Calculated properties

When the point defect Co_i in 2H-MoSe2 is calculated with r2SCAN+rVV10, the Bader charge on Co for defect charge state q = +1 is 0.55 e, the Bader charge on Co for defect charge state q = 0 is 0.36 e and the Bader charge on Co for defect charge state q = -1 is 0.23 e.

When a top Co atom (originally bonded to 5 F) carrying 1 Cl (the surface has 1 F fewer) on CoF2 (110) surface (A = 1.25 nm² per surface cell) is calculated with r2SCAN+rVV10, the Bader charge q of the cobalt atom is 1.48 e, the displacement of the Co atom away from the surface is 0.07 Å, the shortest cobalt–surface bond length is 2.01 Å and the number of surface atoms still bonded to the Co atom is 5.

We ran r2SCAN+rVV10 on the point defect Co_Ge in ordered GeSe0.75S0.25 in P-1 (ordered alloy, Wyckoff 2i, site coordination 1 S + 2 Se, d_avg = 2.53 Å) and found that its Bader charge on Co for defect charge state q = 0 is 0.82 e and its Bader charge on Co for defect charge state q = -1 is 0.56 e.